O2 adsorbed on Al-terminated Ni2Al3(10-11) | detailed balance with unit sticking on r2SCAN+rVV10//rev-vdW-DF2 (remark: the same calculation in rev-vdW-DF2 missed its lab check on binding energies; some starts fell apart, so it may be short-lived) | log10 k_des (s⁻¹) at 200 °C -24.3 | log10 k_des (s⁻¹) at 300 °C -17.2 | log10 k_des (s⁻¹) at 400 °C -12.3
AlCpCl2 adsorbed on Al/Cu-terminated η2-CuAl(001) (axes b < c < a) | detailed balance with unit sticking on rev-vdW-DF2 (remark: this method missed its lab check on binding energies) | log10 k_des (s⁻¹) at 200 °C -6.1 | log10 k_des (s⁻¹) at 300 °C -2.1 | log10 k_des (s⁻¹) at 400 °C 0.8
AlBrCl₂ adsorbate on D0₂₃-type ZrAl₃(110), Al termination | detailed balance with unit sticking on rev-vdW-DF2 (remark: this method missed its lab check on binding energies) | log10 k_des (s⁻¹) at 200 °C -6.3 | log10 k_des (s⁻¹) at 300 °C -2.2 | log10 k_des (s⁻¹) at 400 °C 0.6
Al(C₂H₅)Cl₂ on the Al-terminated (100) surface of NiAl | detailed balance with unit sticking on optB88-vdW//rev-vdW-DF2 (remark: the same calculation in rev-vdW-DF2 missed its lab check on binding energies) | log10 k_des (s⁻¹) at 200 °C -10.4 | log10 k_des (s⁻¹) at 300 °C -5.6 | log10 k_des (s⁻¹) at 400 °C -2.2
Ir(CH2CHCHCH2)Cp adsorbed on Ir(100) | detailed balance with unit sticking on r2SCAN+rVV10//rev-vdW-DF2 (remark: the same calculation in rev-vdW-DF2 missed its lab check on binding energies) | log10 k_des (s⁻¹) at 200 °C -2.8 | log10 k_des (s⁻¹) at 300 °C 0.7 | log10 k_des (s⁻¹) at 400 °C 3.1
Al(CH₃)F₂ adsorbed on the Al/Ru termination of RuAl(110) | detailed balance with unit sticking on r2SCAN+rVV10//rev-vdW-DF2 (remark: the same calculation in rev-vdW-DF2 missed its lab check on binding energies; the slab's lower magnetic state isn't used) | log10 k_des (s⁻¹) at 200 °C -3.1 | log10 k_des (s⁻¹) at 300 °C 0.5 | log10 k_des (s⁻¹) at 400 °C 3.0
Si(CH3)3(OCH(CH2N(CH3)2)(CH3)) adsorbed on Cu(111) | detailed balance with unit sticking on optB88-vdW//rev-vdW-DF2 (remark: the same calculation in rev-vdW-DF2 missed its lab check on binding energies) | log10 k_des (s⁻¹) at 200 °C 7.1 | log10 k_des (s⁻¹) at 300 °C 9.0 | log10 k_des (s⁻¹) at 400 °C 10.4
BH₂OC(CH₃)(CHC(CH₃)(O)) on Rh(100) | detailed balance with unit sticking on r2SCAN+rVV10//rev-vdW-DF2 (remark: the same calculation in rev-vdW-DF2 missed its lab check on binding energies; a lower, chelated state may have been missed; some starts fell apart, so it may be short-lived) | log10 k_des (s⁻¹) at 200 °C -11.4 | log10 k_des (s⁻¹) at 300 °C -6.1 | log10 k_des (s⁻¹) at 400 °C -2.5
CHCNH2 adsorbed on Al/Cu-terminated θ-CuAl2(101) | detailed balance with unit sticking on rev-vdW-DF2 (remark: this method missed its lab check on binding energies) | log10 k_des (s⁻¹) at 200 °C -7.9 | log10 k_des (s⁻¹) at 300 °C -3.4 | log10 k_des (s⁻¹) at 400 °C -0.3
adsorbed cyclic CH(SiCl₃)CHCHCHCH on the Ti₅Si₃(0001) surface exposing both Si and Ti | detailed balance with unit sticking on optB88-vdW//rev-vdW-DF2 (remark: the same calculation in rev-vdW-DF2 missed its lab check on binding energies; the program warned about an electronic state) | log10 k_des (s⁻¹) at 200 °C -4.3 | log10 k_des (s⁻¹) at 300 °C -0.3 | log10 k_des (s⁻¹) at 400 °C 2.5
SiHI₃ adsorbed on the Co/Si termination of CoSi₂(110) | detailed balance with unit sticking on optB88-vdW//rev-vdW-DF2 (remark: the same calculation in rev-vdW-DF2 missed its lab check on binding energies; some starts fell apart, so it may be short-lived) | log10 k_des (s⁻¹) at 200 °C 5.9 | log10 k_des (s⁻¹) at 300 °C 7.8 | log10 k_des (s⁻¹) at 400 °C 9.2
Sc(MeCp)3 adsorbed on Sc/Si-terminated ScSi(010) (axes c < a < b) | detailed balance with unit sticking on rev-vdW-DF2 (remark: this method missed its lab check on binding energies; an adsorbed state has a lower form, perhaps behind a barrier) | log10 k_des (s⁻¹) at 200 °C -0.2 | log10 k_des (s⁻¹) at 300 °C 3.3 | log10 k_des (s⁻¹) at 400 °C 5.8
H₂O adsorbed on the Hf/N termination of HfN(100) | detailed balance with unit sticking on optB88-vdW//rev-vdW-DF2 (remark: the same calculation in rev-vdW-DF2 missed its lab check on binding energies) | log10 k_des (s⁻¹) at 200 °C 6.9 | log10 k_des (s⁻¹) at 300 °C 8.2 | log10 k_des (s⁻¹) at 400 °C 9.2
Al(C₂H₅)₂I on the Al-terminated (110) surface of Al₃Ti | detailed balance with unit sticking on rev-vdW-DF2 (remark: this method missed its lab check on binding energies; some starts fell apart, so it may be short-lived) | log10 k_des (s⁻¹) at 200 °C 3.5
SiF2 adsorbed on Si-terminated HfSi(210) (axes b < c < a) | detailed balance with unit sticking on optB88-vdW//rev-vdW-DF2 (remark: the same calculation in rev-vdW-DF2 missed its lab check on binding energies) | log10 k_des (s⁻¹) at 200 °C -2.1 | log10 k_des (s⁻¹) at 300 °C 1.2 | log10 k_des (s⁻¹) at 400 °C 3.4
SiCl3I adsorbed on Si-terminated Mo5Si3(110) | detailed balance with unit sticking on rev-vdW-DF2 (remark: this method missed its lab check on binding energies) | log10 k_des (s⁻¹) at 200 °C 10.3 | log10 k_des (s⁻¹) at 300 °C 11.3 | log10 k_des (s⁻¹) at 400 °C 12.0
CH3CHNH adsorbed on Pt(111) | detailed balance with unit sticking on optB88-vdW//rev-vdW-DF2 (remark: the same calculation in rev-vdW-DF2 missed its lab check on binding energies) | log10 k_des (s⁻¹) at 200 °C 4.1 | log10 k_des (s⁻¹) at 300 °C 6.5 | log10 k_des (s⁻¹) at 400 °C 8.2
cyclo[C(CH₃)(SiH₃)CHCHCHCH] adsorbate on Si-terminated ZrSi₂(021), Miller indices for c < a < b | detailed balance with unit sticking on rev-vdW-DF2 (remark: this method missed its lab check on binding energies) | log10 k_des (s⁻¹) at 200 °C 5.2 | log10 k_des (s⁻¹) at 300 °C 7.7 | log10 k_des (s⁻¹) at 400 °C 9.5
N,N'-dimethylacetamidinate complex Al(Me-amd)(CH₃)₂ adsorbed on Ru(10-11), Me-amd: N,N'-dimethylacetamidinate | detailed balance with unit sticking on optB88-vdW//rev-vdW-DF2 (remark: the same calculation in rev-vdW-DF2 missed its lab check on binding energies; some starts fell apart, so it may be short-lived) | log10 k_des (s⁻¹) at 200 °C -9.0 | log10 k_des (s⁻¹) at 400 °C 0.3